Q: What does PET-MAD-S 1.6 (machine-learned potential) give for Hf3Zr2TiCu6 (Cmm2)?
A: The bulk modulus is 115 GPa.